Simulation summary

At the HSE06 + SOC level, p-type carriers in Sc2TiO5 [Cmc21] shows a max. power factor/τ (T = 300 K) of 11 ×10¹⁰ W/(m K² s), a max. power factor/τ (T = 600 K) of 26 ×10¹⁰ W/(m K² s) and a max. power factor/τ (T = 900 K) of 35 ×10¹⁰ W/(m K² s).

At the r²SCAN+rVV10 level, wurtzite MgSe [P63mc] (at 300 K) shows a lattice component of thermal conductivity (κl) of 23 W/m-K, a κL (isotopically pure) of 26 W/m-K, a lattice thermal conductivity at a grain size of 100 nm of 11 W/m-K, a phonon thermal diffusivity Dph of 16 mm²/s, a CV/V of 1.46 MJ/(m³ K) and a heat-capacity-weighted anharmonic linewidth (% of frequency) of 0.71.

At the r²SCAN+rVV10 and r²SCAN level, LaSbS3 [P21/c] shows an electron–LO-phonon coupling constant αe of 2.29, an electron polaron binding energy of 62 meV, an electron effective mass including polaronic renormalisation of 2.2 m0, a hole Fröhlich parameter αh of 1.65, a binding energy E_pol of a hole polaron of 43 meV and a polaron-renormalized hole effective mass of 0.90 m0.

According to hybrid DFT (HSE06), RbLi2(BH4)3 [P6222] has an ε_inf of 2.38, a refractive index n of 1.54, an optical anisotropy Δn of 0.004, a normal-incidence reflectivity from ε∞ of 0.046 and a high-frequency polarizability α∞ of 13.5 Å³ per formula unit.

At the DFT (r2SCAN) level, Sr2PdPt3Al4 [P-4m2] shows a Drude plasma energy of 4.6 eV, a r.m.s. band velocity at the Fermi level of 0.58 ×10⁶ m/s, a total DOS at the Fermi level (both spins) of 0.46 per eV per atom, an EPC constant λ of 0.44, a λtr of 0.43 and a λtr-weighted median phonon energy of 9.7 meV.

At the DFT (r2SCAN) level, Ca3Al2As4 [C2/c] shows a mean Ca on-site force constant of 67 N/m, a mean Al on-site force constant of 144 N/m and a mean As on-site force constant of 124 N/m.

According to r²SCAN + SOC, p-type carriers in rubidium arsenide (Rb3As) [P63/mmc] (remark: The undoped crystal's own electrons and holes change the coefficient by 10 μV/K or more up to 10¹⁹ per cm³ at 300 K, up to 10²⁰ at 600 K and up to 10²¹ at 900 K, and the second set's often at heavier doping and lower temperature too. Those values, of which some even have their sign reversed, hang on the gap, and on giving electrons and holes the same relaxation time. r2SCAN usually makes a gap too narrow. HSE06 gives these bands a gap of 0.39 eV) has a max. power factor/τ (T = 300 K) of 14 ×10¹⁰ W/(m K² s), a max. power factor/τ (T = 600 K) of 17 ×10¹⁰ W/(m K² s) and a max. power factor/τ (T = 900 K) of 13 ×10¹⁰ W/(m K² s).

According to r²SCAN + SOC, conduction-band electrons in GaS2 [P-1] has a max. power factor/τ (T = 300 K) of 11 ×10¹⁰ W/(m K² s), a max. power factor/τ (T = 600 K) of 30 ×10¹⁰ W/(m K² s) and a max. power factor/τ (T = 900 K) of 50 ×10¹⁰ W/(m K² s).